First-principles data

[GGA-PBE] Sn4GeS3Te2 (R3m), +1% biaxial strain in the (0001) plane: calculated direct gap E_g,dir = 0.254 eV